DFT results

sodium palladium germanide (NaPd3Ge2) (space group Imma, orthorhombic) | r²SCAN | mean atomic volume 18 Å³ per atom
MgRh2Ga (space group P4/mmm) | r²SCAN | theoretical band-gap energy 0.0 eV
Pd3Au3Zn2Al4 intermetallic (space group P4/mmm, tetragonal), (101)-oriented surface | r²SCAN | E_surf 1.1 J m⁻²
Ag4Cd2Al3 intermetallic (space group R3m, rhombohedral) | r²SCAN | mean atomic volume 17 Å³ per atom
KSrCaNF2 (space group R3m) | r²SCAN | formation enthalpy -2.4 eV atom⁻¹
K2Sn2O3 (space group I213) | HSE | theoretical smallest direct band-gap energy Eg,dir 1.79 eV
CdIn10SnTe12Se6 (space group P1, triclinic) | HSE | theoretical band-gap energy 1.2 eV
tellurium(IV) oxide (TeO2) (space group Pbcn, orthorhombic) | r2SCAN+rVV10 | density ρ 5.85 g/cc | decomposition energy (negative if stable) 6 meV/atom | cohesive energy Ec 3.85 eV atom⁻¹; vs experiment: TeO2 (P41212): cohesive energy = 3.57 eV per atom (heats of formation); TeO2 (phase not stated): density = 5.91 g/cm³ (one of two forms listed, form not named)
dicalcium diarsenate (Ca2As2O7) (space group C2, monoclinic) | r2SCAN+rVV10 | bulk modulus B 90 GPa
ordered In0.25Ga0.75Sb (space group P-43m, cubic) | r2SCAN+rVV10 | theoretical band-gap energy 0.2 eV; vs experiment: In0.25Ga0.75Sb (alloy, F-43m): band gap = 0.5 eV (polycrystal, 300 K, electrical and optical)
La2CoCu2 intermetallic (space group Cmcm, orthorhombic), (010)-oriented surface, without spin polarization | GGA-PBEsol | work function φ 2.5 eV
KMoO3 (space group Cmcm) | r²SCAN | mean atomic volume 12 Å³ per atom
scandium gallium oxide (ScGaO3) (space group C2/m, monoclinic) | r²SCAN | formation enthalpy -3.0 eV atom⁻¹
cadmium palladium indium telluride (CdPdIn2Te4) (space group I-42m, tetragonal), (102)-oriented surface | r²SCAN | ionization energy 4.9 eV
NaLiCd2Al2F12 (space group I4_1/acd, tetragonal) | r2SCAN+U, scaled to measurement | Eem(Mn²⁺) from r²SCAN+U 2.36 eV
Ag3As2O7 (011) surface (space group Pnma, orthorhombic), slab: large | RPBE (remark: relaxed again to an a axis 21% longer than its try's) | RPBE adsorption energy of H -1.41 eV